First-principles data

| Crystal | Symmetry | Method | ωp,intra [eV] |
|---|---|---|---|
| AlGaLi | Cmmm | r2SCAN, from the optical spectrum | 7.61 |
| AuLi4K5 | P-3m1 | r2SCAN, from the optical spectrum | 3.77 |
| W2NaO6 | I4/mmm | r2SCAN, from the optical spectrum | 4.54 |
| Rh4Hf3 | R-3 | r2SCAN, from the optical spectrum | 2.66 |
| CuBaSi | P63/mmc | r2SCAN, from the optical spectrum | 4.48 |
| Pd2LiSb | Fm-3m | r2SCAN, from the optical spectrum | 6.94 |
| InCaSe2 | P4/nmm | r2SCAN+rVV10, from the optical spectrum | 4.29 |
| tetragonal Mo5Si3 | I4/mcm | r2SCAN, from the optical spectrum | 3.43 |
| Pd4MgLu3 | Im-3m | r2SCAN, from the optical spectrum | 6.28 |
| InZnN | P4/nmm | r2SCAN+rVV10, from the optical spectrum | 5.20 |
| YGeS | P4/nmm | r2SCAN+rVV10, from the optical spectrum | 5.62 |
| BaTlSn4 | P6/mmm | r2SCAN, from the optical spectrum | 5.58 |
| CuThSi | P63/mmc | r2SCAN, from the optical spectrum | 3.27 |
| BiCu | Pmma | r2SCAN, from the optical spectrum | 4.97 |
| Mg3Ge | Fm-3m | r2SCAN, from the optical spectrum | 7.26 |
| ZrSiSe | P4/nmm | r2SCAN+rVV10, from the optical spectrum | 2.07 |